DFT results

Crystal; System; Method; Remark; Zn 1s binding energy shift in the initial-state approximation, relative to the Zn mean in the pristine film [eV]; Initial-state Zn 1s core-level shift (CLS) from the same atom's binding energy in the pristine structure [eV]
amorphous InGaZnO4 (cooled at 3 K/ps); "Zn atom (bonded to 4 O; 2.07 Å from the defect) at an O vacancy (charge +2; the missing O was bonded to 1 In, 1 Ga and 2 Zn; nearest metals Zn at 2.1 Å, Zn at 2.3 Å, In at 2.5 Å, Zn at 3.0 Å and Ga at 3.1 Å)"; r2SCAN; "not checked against measurements; a learned potential made the glass; includes a lasting rearrangement of the glass; without the cell's charged background, about 0.2 eV higher per unit of positive charge; with the core hole its sign may differ"; 0.70; 0.40